Computed values

| Compound | Space group | Case | Method | Remark | Vertical photoluminescence energy for electron capture at charge -1 [eV] | Vertical photoionisation energy for electron release from charge state -2 [eV] | Vertical emission energy for radiative capture of a hole by the defect in charge state -2 [eV] | Vertical excitation energy from the VBM to the defect level, initial charge state -1 [eV] |
|---|---|---|---|---|---|---|---|---|
| diamond-cubic Ge | Fd-3m | Co on Ge's site, net spin 2 μB at charge -1 and 3 μB at charge -2 | HISS | this level is far from its measurements; such values missed their lab check | 0.64 | 0.76 | 0.30 | 0.42 |